Computed values

amorphous Ga2O3 (a-Ga2O3), O atom (bonded to 3 Ga; 3.63 Å from the defect) at interstitial H (charge +1; as a hydroxyl; nearest metals Ga at 2.4 Å, Ga at 2.5 Å, Ga at 2.7 Å, Ga at 3.0 Å and Ga at 3.5 Å) by DFT (r2SCAN) (remark: not checked against measurements; a learned potential made the glass; includes a lasting rearrangement of the glass; without the cell's charged background, about 0.2 eV higher per unit of positive charge; with the core hole its sign may differ) => initial-state O 1s core-level shift (CLS) from the mean O binding energy in the defect-free film -0.12 eV, O 1s BE shift (initial state only, same atom, defective minus pristine) -0.04 eV
amorphous In-Ga-Zn oxide (In:Ga:Zn = 1:2:1), O atom (bonded to 1 In, 2 Ga and 1 Zn; 3.07 Å from the defect) at interstitial H (charge +1; as a hydroxyl; nearest metals Ga at 2.4 Å, Ga at 2.4 Å, Zn at 2.6 Å, Zn at 2.7 Å and In at 2.8 Å) by DFT (r2SCAN) (remark: not checked against measurements; a learned potential made the glass; without the cell's charged background, about 0.2 eV higher per unit of positive charge; with the core hole its sign may differ) => initial-state O 1s core-level shift (CLS) from the mean O binding energy in the defect-free film 0.34 eV, O 1s BE shift (initial state only, same atom, defective minus pristine) 0.12 eV
amorphous ternary oxide containing indium and gallium in a mole ratio of 1 to 5, O atom (bonded to 3 Ga; 3.61 Å from the defect) at an O vacancy (charge 0; the missing O was bonded to 1 In and 2 Ga; nearest metals In at 1.8 Å, Ga at 1.8 Å, Ga at 3.0 Å, Ga at 3.1 Å and Ga at 3.5 Å) by DFT (r2SCAN) (remark: not checked against measurements; a learned potential made the glass; with the core hole its sign may differ) => initial-state O 1s core-level shift (CLS) from the mean O binding energy in the defect-free film 0.25 eV, O 1s BE shift (initial state only, same atom, defective minus pristine) -0.05 eV
amorphous ternary oxide containing gallium and zinc in a mole ratio of 1 to 2, O atom (bonded to 1 Ga and 3 Zn; 3.02 Å from the defect) at an O vacancy holding one H (charge +1; as H on metal; the missing O was bonded to 1 Ga and 2 Zn; nearest metals Ga at 1.8 Å, Zn at 1.9 Å, Zn at 2.6 Å, Zn at 3.4 Å and Ga at 3.4 Å) by DFT (r2SCAN) (remark: not checked against measurements; a learned potential made the glass; without the cell's charged background, about 0.2 eV higher per unit of positive charge; with the core hole its sign may differ) => initial-state O 1s core-level shift (CLS) from the mean O binding energy in the defect-free film 0.41 eV, O 1s BE shift (initial state only, same atom, defective minus pristine) 0.24 eV
amorphous oxide with a metal composition of In:Ga:Zn = 1:3:6, O atom (bonded to 2 Ga and 2 Zn; to 2 Ga and 1 Zn without the defect; 3.83 Å from the defect) at an O vacancy (charge +2; the missing O was bonded to 1 In and 3 Zn; nearest metals Zn at 2.2 Å, Zn at 2.2 Å, Zn at 2.3 Å, In at 2.4 Å and Zn at 3.0 Å) by DFT (r2SCAN) (remark: not checked against measurements; a learned potential made the glass; includes a lasting rearrangement of the glass; without the cell's charged background, about 0.2 eV higher per unit of positive charge; with the core hole its sign may differ) => initial-state O 1s core-level shift (CLS) from the mean O binding energy in the defect-free film 0.35 eV, O 1s BE shift (initial state only, same atom, defective minus pristine) -0.09 eV
amorphous oxide with a metal composition of In:Ga:Zn = 2:1:2, O atom (bonded to 1 In and 2 Ga; 2.73 Å from the defect) at an O vacancy (charge +2; the missing O was bonded to 2 In, 1 Ga and 1 Zn; nearest metals Zn at 2.0 Å, Ga at 2.5 Å, In at 2.6 Å, In at 2.7 Å and Ga at 2.8 Å) by DFT (r2SCAN) (remark: not checked against measurements; a learned potential made the glass; without the cell's charged background, about 0.2 eV higher per unit of positive charge; with the core hole its sign may differ) => initial-state O 1s core-level shift (CLS) from the mean O binding energy in the defect-free film 0.48 eV, O 1s BE shift (initial state only, same atom, defective minus pristine) 0.41 eV
amorphous oxide with a metal composition of In:Ga:Zn = 1:1:4, O atom (neighbours Ga at 1.89 Å (which has 4 O), Zn at 1.97 Å (4 O), Zn at 2.06 Å (4 O), Zn at 2.08 Å (3 O); 2.61 Å from the defect) at an O vacancy holding one H (charge -1; as H on metal; the missing O was bonded to 2 Ga and 2 Zn; nearest metals Zn at 1.3 Å, Ga at 1.9 Å, Ga at 2.4 Å, Zn at 2.5 Å and Zn at 2.9 Å) by DFT (r2SCAN) (remark: not checked against measurements; a learned potential made the glass; metals trap two of the electrons, and in HSE06 such forms are almost never as stable as charge +1; without the cell's charged background, about 0.2 eV higher per unit of positive charge; with the core hole its sign may differ) => initial-state O 1s core-level shift (CLS) from the mean O binding energy in the defect-free film 0.74 eV, O 1s BE shift (initial state only, same atom, defective minus pristine) 0.76 eV
amorphous InGaZnO4 (a-InGaZnO4), O atom (bonded to 2 Ga and 1 Zn; 2.92 Å from the defect) at an O vacancy (charge +2; the missing O was bonded to 4 Zn; nearest metals Zn at 2.3 Å, Zn at 2.4 Å, Zn at 2.4 Å, Zn at 3.3 Å and Zn at 3.4 Å) by DFT (r2SCAN) (remark: not checked against measurements; a learned potential made the glass; without the cell's charged background, about 0.2 eV higher per unit of positive charge; with the core hole its sign may differ) => initial-state O 1s core-level shift (CLS) from the mean O binding energy in the defect-free film 0.49 eV, O 1s BE shift (initial state only, same atom, defective minus pristine) 0.11 eV
amorphous ternary oxide containing gallium and zinc in a mole ratio of 1 to 1, O atom (bonded to 2 Ga and 1 Zn; 3.69 Å from the defect) at an O vacancy (charge +2; the missing O was bonded to 2 Ga and 1 Zn; nearest metals Ga at 2.0 Å, Ga at 2.1 Å, Zn at 2.1 Å, Ga at 2.2 Å and Ga at 3.2 Å) by DFT (r2SCAN) (remark: not checked against measurements; a learned potential made the glass; includes a lasting rearrangement of the glass; without the cell's charged background, about 0.2 eV higher per unit of positive charge; with the core hole its sign may differ) => initial-state O 1s core-level shift (CLS) from the mean O binding energy in the defect-free film 0.05 eV, O 1s BE shift (initial state only, same atom, defective minus pristine) 0.07 eV
amorphous ternary oxide containing gallium and zinc in a mole ratio of 5 to 1, O atom (neighbours Ga at 1.86 Å (which has 4 O), Ga at 1.96 Å (4 O), Zn at 2.06 Å (5 O), Ga at 2.13 Å (6 O); 2.61 Å from the defect) at an O vacancy holding one H (charge +1; as H on metal; the missing O was bonded to 3 Ga; nearest metals Ga at 1.8 Å, Ga at 2.1 Å, Ga at 2.9 Å, Ga at 3.1 Å and Ga at 3.7 Å) by DFT (r2SCAN) (remark: not checked against measurements; a learned potential made the glass; includes a lasting rearrangement of the glass; without the cell's charged background, about 0.2 eV higher per unit of positive charge; with the core hole its sign may differ) => initial-state O 1s core-level shift (CLS) from the mean O binding energy in the defect-free film 0.59 eV, O 1s BE shift (initial state only, same atom, defective minus pristine) 0.97 eV
amorphous ternary oxide containing gallium and zinc in a mole ratio of 2 to 1, O atom (bonded to 3 Ga; 3.19 Å from the defect) at an O vacancy holding one H (charge -1; as H on metal; the missing O was bonded to 3 Ga; nearest metals Ga at 1.6 Å, Ga at 1.7 Å, Ga at 2.2 Å, Zn at 3.3 Å and Ga at 3.5 Å) by DFT (r2SCAN) (remark: not checked against measurements; a learned potential made the glass; metals trap two of the electrons; without the cell's charged background, about 0.2 eV higher per unit of positive charge; with the core hole its sign may differ) => initial-state O 1s core-level shift (CLS) from the mean O binding energy in the defect-free film 0.26 eV, O 1s BE shift (initial state only, same atom, defective minus pristine) -0.48 eV
amorphous ternary oxide containing indium and gallium in a mole ratio of 1 to 2, O atom (bonded to 2 Ga; 3.21 Å from the defect) at an O vacancy (charge +2; the missing O was bonded to 1 In and 2 Ga; nearest metals In at 2.1 Å, Ga at 2.2 Å, Ga at 2.4 Å, Ga at 3.0 Å and Ga at 3.7 Å) by DFT (r2SCAN) (remark: not checked against measurements; a learned potential made the glass; includes a lasting rearrangement of the glass; without the cell's charged background, about 0.2 eV higher per unit of positive charge; with the core hole its sign may differ) => initial-state O 1s core-level shift (CLS) from the mean O binding energy in the defect-free film -0.68 eV, O 1s BE shift (initial state only, same atom, defective minus pristine) 0.14 eV
amorphous ternary oxide containing indium and zinc in a mole ratio of 1 to 1, O atom (bonded to 3 In; 2.88 Å from the defect) at an O vacancy holding one H (charge +1; as H on metal; the missing O was bonded to 1 In and 3 Zn; nearest metals Zn at 2.0 Å, In at 2.2 Å, Zn at 2.3 Å, In at 3.0 Å and Zn at 3.1 Å) by DFT (r2SCAN) (remark: not checked against measurements; a learned potential made the glass; includes a lasting rearrangement of the glass; without the cell's charged background, about 0.2 eV higher per unit of positive charge; with the core hole its sign may differ) => initial-state O 1s core-level shift (CLS) from the mean O binding energy in the defect-free film -0.36 eV, O 1s BE shift (initial state only, same atom, defective minus pristine) 0.10 eV
amorphous oxide with a metal composition of In:Ga:Zn = 3:2:1, O atom (bonded to 3 Ga; 3.60 Å from the defect) at interstitial H (charge -1; as a hydroxyl; nearest metals Ga at 2.6 Å, Ga at 2.6 Å, In at 2.6 Å, Ga at 2.6 Å and In at 2.7 Å) by DFT (r2SCAN) (remark: not checked against measurements; a learned potential made the glass; it may ionize in a larger cell; metals trap two of the electrons, and in HSE06 such forms are almost never as stable as charge +1; without the cell's charged background, about 0.2 eV higher per unit of positive charge; with the core hole its sign may differ) => initial-state O 1s core-level shift (CLS) from the mean O binding energy in the defect-free film 0.70 eV, O 1s BE shift (initial state only, same atom, defective minus pristine) 0.02 eV
amorphous ternary oxide containing indium and zinc in a mole ratio of 2 to 1, O atom (bonded to 2 In and 2 Zn; 3.44 Å from the defect) at an O vacancy holding two H (charge +2; as one H on metal and a hydroxyl; the missing O was bonded to 4 In; nearest metals In at 1.9 Å, In at 2.0 Å, In at 2.4 Å, In at 2.6 Å and In at 3.3 Å) by DFT (r2SCAN) (remark: not checked against measurements; a learned potential made the glass; includes a lasting rearrangement of the glass; without the cell's charged background, about 0.2 eV higher per unit of positive charge; with the core hole its sign may differ) => initial-state O 1s core-level shift (CLS) from the mean O binding energy in the defect-free film 0.14 eV, O 1s BE shift (initial state only, same atom, defective minus pristine) 0.02 eV
amorphous oxide with a metal composition of In:Ga:Zn = 1:3:2, O atom (bonded to 1 In, 2 Ga and 1 Zn; 2.70 Å from the defect) at interstitial H (charge -1; as a hydroxyl; nearest metals Zn at 2.4 Å, Ga at 2.4 Å, In at 2.7 Å, Zn at 2.8 Å and Zn at 2.8 Å) by DFT (r2SCAN) (remark: not checked against measurements; a learned potential made the glass; metals trap two of the electrons, and in HSE06 such forms are almost never as stable as charge +1; without the cell's charged background, about 0.2 eV higher per unit of positive charge; with the core hole its sign may differ) => initial-state O 1s core-level shift (CLS) from the mean O binding energy in the defect-free film -0.46 eV, O 1s BE shift (initial state only, same atom, defective minus pristine) -0.06 eV
amorphous oxide with a metal composition of In:Ga:Zn = 10:1:1, O atom (bonded to 2 In and 1 Zn; 2.63 Å from the defect) at interstitial H (charge +1; as a hydroxyl; nearest metals In at 2.7 Å, In at 2.7 Å, In at 2.9 Å, Zn at 3.1 Å and In at 3.1 Å) by DFT (r2SCAN) (remark: not checked against measurements; a learned potential made the glass; without the cell's charged background, about 0.2 eV higher per unit of positive charge; with the core hole its sign may differ) => initial-state O 1s core-level shift (CLS) from the mean O binding energy in the defect-free film -0.61 eV, O 1s BE shift (initial state only, same atom, defective minus pristine) 0.05 eV
amorphous In-Zn oxide (In:Zn = 1:2), O atom (bonded to 2 In and 2 Zn; 3.13 Å from the defect) at an O vacancy holding one H (charge +1; as H on metal; the missing O was bonded to 4 Zn; nearest metals Zn at 1.9 Å, Zn at 1.9 Å, Zn at 2.4 Å, Zn at 3.1 Å and Zn at 3.2 Å) by DFT (r2SCAN) (remark: not checked against measurements; a learned potential made the glass; without the cell's charged background, about 0.2 eV higher per unit of positive charge; with the core hole its sign may differ) => initial-state O 1s core-level shift (CLS) from the mean O binding energy in the defect-free film 0.29 eV, O 1s BE shift (initial state only, same atom, defective minus pristine) -0.02 eV
amorphous ternary oxide containing indium and zinc in a mole ratio of 1 to 5, O atom (bonded to 1 In and 2 Zn; 3.05 Å from the defect) at interstitial H (charge -1; as a hydroxyl; nearest metals Zn at 2.3 Å, Zn at 2.5 Å, Zn at 2.5 Å, Zn at 2.5 Å and In at 2.8 Å) by DFT (r2SCAN) (remark: not checked against measurements; a learned potential made the glass; it may ionize in a larger cell; metals trap two of the electrons, and in HSE06 such forms are almost never as stable as charge +1; includes a lasting rearrangement of the glass; without the cell's charged background, about 0.2 eV higher per unit of positive charge; with the core hole its sign may differ) => initial-state O 1s core-level shift (CLS) from the mean O binding energy in the defect-free film -0.43 eV, O 1s BE shift (initial state only, same atom, defective minus pristine) 0.19 eV
amorphous oxide with a metal composition of In:Ga:Zn = 2:1:3, O atom (bonded to 2 In and 2 Zn; 3.31 Å from the defect) at an O vacancy holding one H (charge +1; as H on metal; the missing O was bonded to 2 In and 2 Zn; nearest metals Zn at 2.0 Å, In at 2.1 Å, In at 2.4 Å, Zn at 2.5 Å and Zn at 3.5 Å) by DFT (r2SCAN) (remark: not checked against measurements; a learned potential made the glass; without the cell's charged background, about 0.2 eV higher per unit of positive charge; with the core hole its sign may differ) => initial-state O 1s core-level shift (CLS) from the mean O binding energy in the defect-free film 0.12 eV, O 1s BE shift (initial state only, same atom, defective minus pristine) 0.12 eV
amorphous ternary oxide containing indium and gallium in a mole ratio of 2 to 1, O atom (bonded to 3 In; 3.31 Å from the defect) at an O vacancy (charge 0; the missing O was bonded to 1 In and 2 Ga; nearest metals Ga at 1.5 Å, In at 2.1 Å, Ga at 2.1 Å, In at 3.0 Å and In at 3.5 Å) by DFT (r2SCAN) (remark: not checked against measurements; a learned potential made the glass; with the core hole its sign may differ) => initial-state O 1s core-level shift (CLS) from the mean O binding energy in the defect-free film 0.15 eV, O 1s BE shift (initial state only, same atom, defective minus pristine) 0.06 eV
amorphous oxide with a metal composition of In:Ga:Zn = 1:4:1, O atom (bonded to 3 Ga; 2.62 Å from the defect) at an O vacancy (charge +2; the missing O was bonded to 2 Ga and 1 Zn; nearest metals Ga at 2.2 Å, Zn at 2.5 Å, Ga at 2.9 Å, Ga at 3.0 Å and Ga at 3.2 Å) by DFT (r2SCAN) (remark: not checked against measurements; a learned potential made the glass; includes a lasting rearrangement of the glass; without the cell's charged background, about 0.2 eV higher per unit of positive charge; with the core hole its sign may differ) => initial-state O 1s core-level shift (CLS) from the mean O binding energy in the defect-free film 1.03 eV, O 1s BE shift (initial state only, same atom, defective minus pristine) 0.21 eV
amorphous In-Ga-Zn oxide (In:Ga:Zn = 5:1:6), O atom (bonded to 1 In and 2 Zn; 3.62 Å from the defect) at an O vacancy holding two H (charge +2; as one H on metal and a hydroxyl; the missing O was bonded to 1 In and 2 Zn; nearest metals Zn at 1.9 Å, Zn at 2.0 Å, In at 2.2 Å, Zn at 2.7 Å and Zn at 3.1 Å) by DFT (r2SCAN) (remark: not checked against measurements; a learned potential made the glass; without the cell's charged background, about 0.2 eV higher per unit of positive charge; with the core hole its sign may differ) => initial-state O 1s core-level shift (CLS) from the mean O binding energy in the defect-free film -0.58 eV, O 1s BE shift (initial state only, same atom, defective minus pristine) -0.26 eV
amorphous oxide with a metal composition of In:Ga:Zn = 1:1:2, O atom (bonded to 1 In and 2 Ga; 2.77 Å from the defect) at an O vacancy holding two H (charge 0; as two H on metals; the missing O was bonded to 1 Ga and 2 Zn; nearest metals Ga at 1.9 Å, Zn at 1.9 Å, Zn at 2.1 Å, Zn at 3.1 Å and Ga at 3.3 Å) by DFT (r2SCAN) (remark: not checked against measurements; a learned potential made the glass; with the core hole its sign may differ) => initial-state O 1s core-level shift (CLS) from the mean O binding energy in the defect-free film 0.48 eV, O 1s BE shift (initial state only, same atom, defective minus pristine) -0.03 eV